Task: estimate the DFT (PBEsol) result for LiI in P63mc (+1.5% shear strain between [11-20] and [0001]).
Answer: lowest optical phonon frequency at Γ (imaginary shown as negative) 28.95 cm⁻¹